DFT results

[r²SCAN] low-density non-crystalline InGaZnO4 (mass density 4.75 g/cm³), O atom (bonded to 1 Ga and 2 Zn at 1.81 to 1.93 Å), defect-free, quenched sample 8 (remark: such values missed their lab check; a learned potential made the glass): ¹⁷O quadrupolar coupling constant C_Q = 5.24 MHz, EFG asymmetry parameter η = 0.60